Computed values

compound & symmetry & system & theory & remark & result \\
\hline
C$_{6}$H$_{6}$N$_{2}$OS$_{2}$ & P2$_{1}$ & - & AK13 & - & calculated min. direct gap 1.962 eV \\
Au6Al & R-3 & at 15 GPa & EAM (force field) & - & atomic volume 15.7 A^3/atom \\
LaYTa$_{2}$O$_{8}$ & P2 & - & SCAN+rVV10 & - & median energy of optical transitions 9.062 eV \\
CSe2 & P42/mnm & - & HSE06+D3 & doubtful & directionally averaged hole effective mass (harmonic mean) 0.932 m_e \\